DFT results

* TlLa$_2$InO$_6$ [No. 14]: r²SCAN n(La 4f) per atom summed over filled states 0.2, occupied La 4f band centre relative to the VBM -1.50 eV, n(In 5s) per atom summed over filled states 0.5, occupied In 5s band centre relative to the VBM -4.73 eV, n(In 5p) per atom summed over filled states 0.7, occupied In 5p band centre relative to the VBM -2.78 eV
* BeB$_{12}$C$_2$ [No. 166]: r²SCAN n(B 2p) per atom summed over filled states 2.3, n(C 2p) per atom summed over filled states 3.3, occupied C 2p band centre relative to the VBM -4.09 eV
* CuScSn$_2$Se$_5$ [No. 36]: r2SCAN+rVV10 n(Se 4p) per atom summed over filled states 4.6, E$_F$-referenced center of mass of the occupied Se 4p partial DOS -2.55 eV
* LiCaAlH$_6$ [No. 163]: r²SCAN n(Al 3p) per atom summed over filled states 2.1, occupied Al 3p band centre relative to the VBM -2.90 eV, n(H 1s) per atom summed over filled states 1.4, occupied H 1s band centre relative to the VBM -2.13 eV
* Y$_2$Zn$_2$Sn [No. 127]: r²SCAN n(Y 4d) per atom summed over filled states 2.3, E$_F$-referenced center of mass of the occupied Y 4d partial DOS -1.76 eV, n(Zn 3d) per atom summed over filled states 9.9, E$_F$-referenced center of mass of the occupied Zn 3d partial DOS -7.44 eV, n(Sn 5s) per atom summed over filled states 1.5, E$_F$-referenced center of mass of the occupied Sn 5s partial DOS -7.80 eV
* BiScIn$_2$S$_6$ [No. 11]: r2SCAN+rVV10 n(In 5p) per atom summed over filled states 1.6, n(S 3p) per atom summed over filled states 4.7, occupied S 3p band centre relative to the VBM -1.94 eV
* Na2Au2SeS [Amm2]: r²SCAN n(Au 5d) per atom summed over filled states 9.6, occupied Au 5d band centre relative to the VBM -3.35 eV, n(Se 4p) per atom summed over filled states 4.9, occupied Se 4p band centre relative to the VBM -2.53 eV, n(S 3p) per atom summed over filled states 4.9, occupied S 3p band centre relative to the VBM -2.79 eV
* Ca$_4$RhAg$_2$ [No. 166]: r²SCAN n(Rh 4d) per atom summed over filled states 9.0, E$_F$-referenced center of mass of the occupied Rh 4d partial DOS -1.58 eV, n(Ag 4d) per atom summed over filled states 9.9, E$_F$-referenced center of mass of the occupied Ag 4d partial DOS -5.17 eV
* La$_5$Cu$_2$Au$_3$Al$_{15}$ [No. 107]: r²SCAN n(Au 5d) per atom summed over filled states 9.5, E$_F$-referenced center of mass of the occupied Au 5d partial DOS -5.73 eV, n(Al 3p) per atom summed over filled states 2.2, E$_F$-referenced center of mass of the occupied Al 3p partial DOS -3.01 eV
* CuMnRuO$_6$ [No. 15]: r2SCAN+U n(O 2p) per atom summed over filled states 4.8, E$_F$-referenced center of mass of the occupied O 2p partial DOS -3.62 eV
* LaHoPdSe3 [P21/m]: r²SCAN n(Se 4p) per atom summed over filled states 4.6, occupied Se 4p band centre relative to the VBM -3.38 eV
* C$_4$H$_8$Cl$_3$NO [No. 9]: r2SCAN+rVV10 n(C 2p) per atom summed over filled states 2.7, occupied C 2p band centre relative to the VBM -5.26 eV, n(H 1s) per atom summed over filled states 0.7, occupied H 1s band centre relative to the VBM -5.07 eV, n(O 2p) per atom summed over filled states 4.7, occupied O 2p band centre relative to the VBM -2.65 eV
* (NO)(BrOF$_4$) [No. 62]: r2SCAN+rVV10 n(N 2p) per atom summed over filled states 2.4, occupied N 2p band centre relative to the VBM -7.83 eV, n(Br 4p) per atom summed over filled states 2.2, occupied Br 4p band centre relative to the VBM -5.76 eV, n(O 2p) per atom summed over filled states 4.1, occupied O 2p band centre relative to the VBM -4.60 eV
* C$_{12}$H$_{10}$Cu$_2$N$_4$O$_8$ [No. 14]: r2SCAN+rVV10 n(N 2p) per atom summed over filled states 3.4, occupied N 2p band centre relative to the VBM -5.39 eV, n(H 1s) per atom summed over filled states 0.7, occupied H 1s band centre relative to the VBM -6.35 eV
* Pb$_3$Zn$_3$V$_2$TeO$_{14}$ [No. 150]: r²SCAN n(O 2p) per atom summed over filled states 5.0, occupied O 2p band centre relative to the VBM -2.28 eV
* BaNiIn [No. 11]: r2SCAN+rVV10 n(Ba 5p) per atom summed over filled states 5.9, E$_F$-referenced center of mass of the occupied Ba 5p partial DOS -14.01 eV, n(Ni 3d) per atom summed over filled states 9.0, E$_F$-referenced center of mass of the occupied Ni 3d partial DOS -1.57 eV, n(In 5s) per atom summed over filled states 1.4, E$_F$-referenced center of mass of the occupied In 5s partial DOS -5.44 eV
* Ba2ErCu3O7 [Pmmm]: r²SCAN n(Ba 5p) per atom summed over filled states 5.9, E$_F$-referenced center of mass of the occupied Ba 5p partial DOS -10.91 eV, n(Er 5d) per atom summed over filled states 1.2, E$_F$-referenced center of mass of the occupied Er 5d partial DOS -3.80 eV, n(Cu 3d) per atom summed over filled states 9.2, E$_F$-referenced center of mass of the occupied Cu 3d partial DOS -2.82 eV
* Ba$_2$CuF$_6$ [No. 12]: r2SCAN+U n(Ba 5p) per atom summed over filled states 5.9, occupied Ba 5p band centre relative to the VBM -9.94 eV, n(Cu 3d) per atom summed over filled states 9.1, occupied Cu 3d band centre relative to the VBM -2.80 eV, n(F 2p) per atom summed over filled states 5.8, occupied F 2p band centre relative to the VBM -2.54 eV
* K$_2$Zn(SO$_4$)$_2$ [No. 14]: r²SCAN n(O 2p) per atom summed over filled states 5.0, occupied O 2p band centre relative to the VBM -2.76 eV
* Ta5Nb4Rh2 [C2/m]: r²SCAN n(Ta 5d) per atom summed over filled states 3.9, E$_F$-referenced center of mass of the occupied Ta 5d partial DOS -2.15 eV, n(Nb 4d) per atom summed over filled states 4.2, E$_F$-referenced center of mass of the occupied Nb 4d partial DOS -2.12 eV, n(Rh 4d) per atom summed over filled states 8.2, E$_F$-referenced center of mass of the occupied Rh 4d partial DOS -3.39 eV
* Mg6ZnIn5 [P2/m]: r²SCAN n(Zn 3d) per atom summed over filled states 10, E$_F$-referenced center of mass of the occupied Zn 3d partial DOS -7.44 eV, n(In 5s) per atom summed over filled states 1.5, E$_F$-referenced center of mass of the occupied In 5s partial DOS -5.50 eV, n(In 5p) per atom summed over filled states 2.9, E$_F$-referenced center of mass of the occupied In 5p partial DOS -2.99 eV
* Ta$_4$AuC$_3$ [No. 194]: r²SCAN n(Ta 5d) per atom summed over filled states 3.8, E$_F$-referenced center of mass of the occupied Ta 5d partial DOS -4.25 eV, n(Au 5d) per atom summed over filled states 9.5, E$_F$-referenced center of mass of the occupied Au 5d partial DOS -4.97 eV, n(C 2p) per atom summed over filled states 3.4, E$_F$-referenced center of mass of the occupied C 2p partial DOS -5.11 eV
* SrZrPt2Ga2 [P-3m1]: r²SCAN n(Zr 4d) per atom summed over filled states 2.9, E$_F$-referenced center of mass of the occupied Zr 4d partial DOS -2.80 eV, n(Pt 5d) per atom summed over filled states 9.0, E$_F$-referenced center of mass of the occupied Pt 5d partial DOS -3.48 eV, n(Ga 4s) per atom summed over filled states 1.3, E$_F$-referenced center of mass of the occupied Ga 4s partial DOS -6.55 eV
* α-Be$_3$N$_2$: r²SCAN n(N 2p) per atom summed over filled states 4.3, occupied N 2p band centre relative to the VBM -3.19 eV
* Y$_4$ZnIn$_3$ [No. 123]: r²SCAN n(In 5p) per atom summed over filled states 2.3, E$_F$-referenced center of mass of the occupied In 5p partial DOS -2.14 eV
* Hf3Pd2Ga4 [C2/m]: r²SCAN n(Hf 5d) per atom summed over filled states 3.0, E$_F$-referenced center of mass of the occupied Hf 5d partial DOS -2.50 eV, n(Pd 4d) per atom summed over filled states 9.1, E$_F$-referenced center of mass of the occupied Pd 4d partial DOS -3.97 eV, n(Ga 4s) per atom summed over filled states 1.0, E$_F$-referenced center of mass of the occupied Ga 4s partial DOS -7.20 eV
* Ca$_2$Rh$_3$Si$_5$ [No. 15]: r²SCAN n(Rh 4d) per atom summed over filled states 8.5, E$_F$-referenced center of mass of the occupied Rh 4d partial DOS -3.36 eV, n(Si 3p) per atom summed over filled states 2.9, E$_F$-referenced center of mass of the occupied Si 3p partial DOS -3.84 eV
* UAm2N4 [Pbam]: r²SCAN n(U 6d) per atom summed over filled states 1.9, E$_F$-referenced center of mass of the occupied U 6d partial DOS -3.61 eV, n(U 5f) per atom summed over filled states 2.6, E$_F$-referenced center of mass of the occupied U 5f partial DOS -2.02 eV, n(Am 6d) per atom summed over filled states 1.4, E$_F$-referenced center of mass of the occupied Am 6d partial DOS -3.09 eV
* Hf$_4$Ga$_2$CN [No. 164]: r²SCAN n(C 2p) per atom summed over filled states 3.3, E$_F$-referenced center of mass of the occupied C 2p partial DOS -3.55 eV, n(N 2p) per atom summed over filled states 4.0, E$_F$-referenced center of mass of the occupied N 2p partial DOS -5.91 eV
* Y3CoSn3 [C2/m]: r²SCAN n(Y 4d) per atom summed over filled states 2.1, E$_F$-referenced center of mass of the occupied Y 4d partial DOS -1.91 eV, n(Co 3d) per atom summed over filled states 7.8, E$_F$-referenced center of mass of the occupied Co 3d partial DOS -2.02 eV, n(Sn 5s) per atom summed over filled states 1.4, E$_F$-referenced center of mass of the occupied Sn 5s partial DOS -7.71 eV
* BaRh5As2 [Immm]: r²SCAN n(Ba 5p) per atom summed over filled states 5.9, E$_F$-referenced center of mass of the occupied Ba 5p partial DOS -12.98 eV, n(Rh 4d) per atom summed over filled states 8.4, E$_F$-referenced center of mass of the occupied Rh 4d partial DOS -2.30 eV, n(As 4s) per atom summed over filled states 1.6, E$_F$-referenced center of mass of the occupied As 4s partial DOS -12.25 eV
* K3Cd2PdF9 [P-3m1]: r²SCAN n(F 2p) per atom summed over filled states 5.8, occupied F 2p band centre relative to the VBM -3.61 eV